First-principles data

r²SCAN+rVV10 predicts that a sheet of BiNbS2Se2 [Pm] (3 layers) (remark: doubtful) has an ionization energy of 5.6 eV.
PW91 gives the (100) surface of Sr2HfRuO6 [I4/m] (11.2 Å film) a work function of 4.0 eV.
PBEsol gives CoCuGeSi [Pmc2$_1$, orthorhombic] a volume of 13 Å³/atom.
PBEsol gives a (11-20) thin film of ordered Sc$_{0.5}$In$_{0.5}$N (thickness ≈ 7 Å, Ga substituted for the outermost Sc) an electron affinity of 4.4 eV.